Formula, Symmetry, Case, Functional, Result
GaAlPSb, R3m, -, PET-OMAD-S (machine-learned potential), lowest Γ-point phonon frequency excluding acoustic modes (imaginary reported as negative) 57.99 cm⁻¹
MoS₃SeW, P3m1, "(0001) biaxial strain, ε = +2.4%", PBE+D3(BJ), harmonic average of the effective mass of holes over crystal directions 0.633 m₀; strain-induced change in total energy 16.35 meV per atom; mean in-plane stress σ∥ (positive = tensile) 6.073 GPa